Computed values

Formula  Space group  Case  Functional  Result
BiSBr  P21/m  sheet, 5 layers  TASK  average electron effective mass 0.35 m₀
MnCo3Se4  P-43m, No. 215  -  hybrid DFT (HSE06)  maximum local spin moment 3.361 μ_B